| Formula | System | Functional | Remark | Adsorption energy, negative when adsorption is favourable [eV] |
|---|---|---|---|---|
| CF2 adsorbed on amorphous SiO2 with 4.1 F per nm² | coverage 0.69 per nm², intact | rev-vdW-DF2//r2SCAN+rVV10 | not checked against measurements; one small patch, and a learned potential made the glass; the surface is metastable, as it has a lower form; at best metastable, as a reacted form is lower in r2SCAN+rVV10 | -0.25 |